At the GGA-PBEsol level, the band of the torsion of OH bonded to Si (mixed with the Si-O stretch of OH bonded to Hf and Si; one mode per cell) at the reacting site after the step O-Hf(OMe)3* → O-HfH(OMe)2* + H2C=O (earlier: Hf(OMe)4 monomer binds at O-H and loses OMe as MeOH) on hydroxylated (101) face of α-cristobalite SiO2 with 4.9 OH nm⁻² present as single silanols (1.6 nm² cell) (remark: such values missed their lab check in r2SCAN+rVV10; another conformer than in r2SCAN+rVV10; the product may have lower forms) shows a vibrational frequency in the harmonic approximation of 860 cm-1.